First-principles data

Formula & Symmetry & measured & Theory & Remark & Compression modulus [GPa] \\
\hline
Ta & Fd$\bar{3}$m & Ta (Im-3m): bulk modulus = 200 GPa (300 K) & DFT (PBEsol) & - & 209 \\
FeCoPt & P6$_3$/mmc & - & EAM (force field) & - & 229 \\
RbLiZnS2 & I-4m2 & - & DFT (r2SCAN) & - & 34 \\
Ta$_4$Ti$_3$ & P6/mmm & - & DFT (PBEsol) & doubtful: the cell is unstable against strain in DFT & 161 \\
ZrNi$_5$As & P4/mmm & - & SevenNet-0 (machine-learned potential) & - & 175 \\
AlGa$_3$S$_4$Cl$_4$ & Cm & - & PET-OMAD-S+D3(BJ) (machine-learned potential) & - & 25 \\
Sc$_4$AgNi$_2$Cd & R$\bar{3}$m & - & DFT (PBEsol) & - & 100 \\
VPtAl & P6$_3$/mmc & - & DFT (r2SCAN) & - & 163 \\
Ga$_2$CuAgO$_4$ & P$\bar{6}$m2 & - & DFT (r2SCAN) & - & 169 \\
Al$_5$Ga$_2$P$_6$As & R3m & - & SevenNet-l3i5 (machine-learned potential) & - & 80 \\
RbCaSbBr$_6$ & P$\bar{3}$1m & - & PET-OMat-S (machine-learned potential) & - & 12 \\
CdBe$_4$S$_3$Te$_2$ & Imm2 & - & DFT (PBEsol) & - & 72 \\
CsScMnBr$_6$ & P312 & - & PET-OMat-S (machine-learned potential) & - & 13 \\
MgHfZn & P4/nmm & - & DFT (PBEsol) & - & 71 \\
InAl$_3$NSb$_3$ & Pmm2 & - & DFT (PBEsol) & doubtful: the cells may differ in a second way, such as a distortion that only some of them made, so their differences needn't come from the stated change & 63 \\
MgGeN2 & R-3m & - & DFT (PBEsol) & - & 198 \\